DFT results

the reaction WO2I2* → WOI2* + O* on W(110) | rev-vdW-DF2 (remark: this method missed its lab check) | reaction barrier measured from the adsorbed reactant 0.65 eV | E_TS − E(gas-phase reactant) -4.77 eV